r2SCAN gives tin at a Σ5 (001) twist grain boundary in face-centered cubic rhodium (substituting for Rh, 1.38 solute atoms per nm²) a minimum Sn-Rh distance of 2.78 Å, a Bader charge of the Sn solute of 0.83 e and a solute-induced expansion normal to the boundary (relative to the clean boundary) of 0.04 Å.